DFT results

Crystal; System; Theory; Remark; Result
polar o-phase (Pca21) Hf0.5Zr0.5O2 (010) film with 6 layers of metal ions and vacuum on both sides; P ∥ c, alternating Hf/Zr planes, 3 H2O(ads)/27 Å² on each face; LDA on r2SCAN+rVV10 geometries; the same calculation in r2SCAN+rVV10 missed its lab check; "surface energy γ (mean of both faces, relative to the crystal and free H2O at 0 K) -0.97 J/m²; adsorption energy per H2O relative to the bare film (negative if favorable) -1.654 eV"
polar o-phase (Pca21) ZrO2 (001) film with 6 layers of metal ions and vacuum on both sides; polar axis [001], adsorbed species: OH⁻ (positive face) and H⁺ (negative face), 1 each per 27 Å²; HSE06 on r2SCAN+rVV10 geometries; not checked against measurements; "surface energy γ (mean of both faces, relative to the crystal and free H2O at 0 K) 1.17 J/m²; E_rel w.r.t. monoclinic P21/c bulk and H2O(g) at 0 K 388.7 meV per cation; bulk energy of the parent phase with respect to monoclinic P21/c bulk 62.7 meV per cation"